Computed values

At the ensemble Monte Carlo (on r²SCAN's valleys corrected by HSE06) level, Mg₃N₂ (Pbcn, No. 60) (bands: hse06, direction: fastest, kelvin: 600, field: 100, length: 50) shows a peak electron drift velocity at 600 K of 2.33 10⁷ cm/s, an applied field at 600 K needed to bring electrons to 90% of their highest drift velocity of 190 kV/cm, a threshold field Eth for peak electron velocity at 600 K of 260 kV/cm, an electron drift velocity reduction from E_peak to 2E_peak (T = 600 K) of 31 %, a v_drift (electrons, F = 100 kV/cm, T = 600 K) of 1.29 10⁷ cm/s and a mean electron energy ⟨E⟩ (F = 100 kV/cm, T = 600 K) of 0.114 eV. At the ensemble Monte Carlo (on r²SCAN's valleys corrected by HSE06) level, MgZn4O5 (I-4) (bands: hse06, direction: fastest, kelvin: 600, field: 100, length: 50) shows a peak electron drift velocity at 600 K of 2.21 10⁷ cm/s, an applied field at 600 K needed to bring electrons to 90% of their highest drift velocity of 300 kV/cm, a v_drift (electrons, F = 100 kV/cm, T = 600 K) of 0.78 10⁷ cm/s, a mean electron energy ⟨E⟩ (F = 100 kV/cm, T = 600 K) of 0.095 eV, an average electron transit velocity for the first 50 nm traveled in a 100 kV/cm field at 600 K of 0.74 10⁷ cm/s and a Monte Carlo electron mobility along the field at 600 K of 92 cm² V⁻¹ s⁻¹.